- Ca3Cu4Si2 (C2/m, no. 12): DFT (r2SCAN) Drude plasma energy ħΩ_p 3.21 eV, Fermi velocity v_F (rms) 4.86 ×10⁵ m/s, figure of merit ρ_0λ 24.9 ×10⁻¹⁶ Ω m², lowest free-carrier plasma energy 1.78 eV, highest plasma frequency ω_p in any direction 4.05 eV, best-axis ρλ 15.3 ×10⁻¹⁶ Ω m²
- Cs2Au3H6 (C2/m, no. 12): DFT (r2SCAN) Drude plasma energy ħΩ_p 2.33 eV, Fermi velocity v_F (rms) 9.96 ×10⁵ m/s, figure of merit ρ_0λ 90.3 ×10⁻¹⁶ Ω m², lowest free-carrier plasma energy 0.25 eV, highest plasma frequency ω_p in any direction 4.00 eV, best-axis ρλ 30.5 ×10⁻¹⁶ Ω m²